Computed values

(0001) GaNiTi surface (space group P-62m, hexagonal)
functional: DFT-r2SCAN
surface energy: 2.05 J/m2

(001) orthorhombic perovskite O3RuSr surface
functional: DFT-r2SCAN
surface energy: 1.35 J/m2

(111) BeMnTi2 surface (space group Fm-3m, cubic), treated as non-magnetic
functional: DFT-r2SCAN
surface energy: 2.53 J/m2

(110) LiNi2Y6 surface (space group Immm, orthorhombic), treated as non-magnetic
functional: DFT-PBEsol
surface energy: 0.91 J/m2

(110) Al16Ni3Sc4 surface (space group P4/mmm, tetragonal), treated as non-magnetic
functional: DFT-r2SCAN
surface energy: 1.51 J/m2

Sc3N2 (space group R-3m), (01-18) surface
functional: DFT-r2SCAN
surface energy: 1.36 J/m2

(130) Ge2Pd3 surface (space group Cmcm, orthorhombic)
functional: r²SCAN+rVV10
surface energy: 1.26 J/m2

(100) AsNaS2 surface (space group P2_1/c, monoclinic)
functional: r²SCAN+rVV10
surface energy: 0.27 J/m2